Calculated properties

Formula, Space group, System, Method, Result
RuW8, "I4/mmm, no. 139", "(110) slab, 13.3 Å thick", SCAN+rVV10, WF 5.18 eV
InLi2RbCl6, "R-3, no. 148", "(11-20) slab, 6.4 Å thick", HSEsol+SOC, ionization potential (IP) 8.09 eV